Calculated properties

Pd5B2 (201) on Cu (111) by r2SCAN+rVV10 => work of separation (WoS) 3.17 J/m2, d_min (film–substrate) 2.21 Å, ΔΦ (Pd5B2 relative to Cu) -0.0425 eV